DFT results

crystal  case  method  remark  result
SiO2(101) surface (α-cristobalite) bearing 4.9 OH/nm² as single silanols  reaction O-SiH2(NEt2)* + OH → O-SiH(NEt2)(OH)* + H (ligand's substitution by a radical; following O-H* + SiH2(NEt2)2 → O-SiH2(NEt2)* + HNEt2; the grafted Si is bonded to one O of the surface), periodic surface cell, 1.63 nm²  r²SCAN+rVV10  an electron probably moves on adsorption; the surface has already gained unpaired spins  ZPE correction to the adsorption energy of the unreacted adsorbed state 0.15 eV
amorphous Ga-Zn-O with Ga:Zn = 1:5  O atom (bonded to 1 Ga and 2 Zn; 3.81 Å from the defect) at interstitial H (charge -1; as H on metal; nearest metals Zn at 1.6 Å, Zn at 1.8 Å, Zn at 3.1 Å, Zn at 3.2 Å and Ga at 3.3 Å)  LAK on r²SCAN geometries  such values missed their lab check; a learned potential made the glass; usually not the lowest form at this charge  ¹⁷O quadrupolar coupling constant C_Q 4.49 MHz